Simulation summary

Sr4Zn3Si (Pmm2) | r²SCAN | width of hyperbolic range: 0.00 eV | mean interband ε2 from 800 to 2500 nm: 28
Pd2TiTe6 (C2/m, no. 12) | r2SCAN+rVV10 | volume: 27.2 Å³ per atom
hcp Zr | r²SCAN | plasma frequency: 4.02 eV | rms Fermi velocity: 4.43 ×10⁵ m/s | resistivity times mean free path: 14.6 ×10⁻¹⁶ Ω m² | lowest plasma frequency: 3.95 eV | highest plasma frequency: 4.15 eV | resistivity times mean free path along best axis: 12.3 ×10⁻¹⁶ Ω m²
Na2CeSnI8 (P2/m), 119Sn Mössbauer spectrum | r2SCAN+rVV10 | isomer shift against CaSnO3 or SnO2 (Sn): 3.26 mm/s | quadrupole splitting (Sn): 0.57 mm/s | field gradient Vzz (Sn): -6.90 ×10²¹ V/m² | field gradient's asymmetry (Sn): 0.04
ZrAuGe2 (P4/nmm, no. 129) | r²SCAN | absorption of a small sphere in water (400 to 700 nm): 12 μm²/μm³ | absorption of a small sphere in water (700 to 1350 nm): 3.9 μm²/μm³
SrCoRuP2 (I-4m2, no. 119) | r²SCAN | permittivity at 633 nm (ε1): 2.3 | permittivity at 633 nm (ε2): 13
brucite-type Mn(OH)2 | r2SCAN+U+rVV10 | distance to the next valence band of its spin: 0.00 eV
ScMg6Ag (P4/mmm, no. 123) | r²SCAN | permittivity at 633 nm (ε1): -17 | permittivity at 633 nm (ε2): 21